Calculated properties

revTPSS run on SnSi₅ (P3m1), on the lattice of GeSi5 finished: calculated electronic band gap = 0.0 eV
GW (G0W0 from PBEsol) run on Au₂WS₄ (P-42m), +3% uniaxial strain along [110], other dimensions held finished: calculated electronic band gap = 1.4 eV